Simulation summary

Br adatom on a bare Mo(110) slab (surface coverage 0.89 /nm²) was studied in r2SCAN+rVV10, where its shortest bond from adsorbate Br to surface Mo equals 2.65 Å.
Within vdW-DF2, HBr on clean β-Mo$_2$N(001) (molecular adsorption, coverage 0.69 nm⁻²) (remark: the surface is metastable, as it has a lower form; at best metastable, as a reacted form is lower in r2SCAN+rVV10) is found to have a shortest bond from adsorbate Br to surface Mo of 2.92 Å.
Within rev-vdW-DF2, SiBrCl$_3$/Mo$_3$Si(110) (Si-terminated) (remark: an adsorbed state has a lower form, perhaps behind a barrier) is found to have a shortest Br–Mo bond length between adsorbate and surface of 2.97 Å, a length of the Cl–Si bond in the adsorbed state of 2.04 Å and a length of the Si–Br bond in the adsorbed state of 2.25 Å.
SiBr$_4$ on (110)-oriented tetragonal MoSi$_2$ with a mixed Mo/Si terminating layer was studied in rev-vdW-DF2, where its shortest Br–Mo bond length between adsorbate and surface equals 2.66 Å, its shortest adsorbate-surface Si-Si bond length equals 2.53 Å and its longest Br-Si bond length in the adsorbate equals 2.55 Å.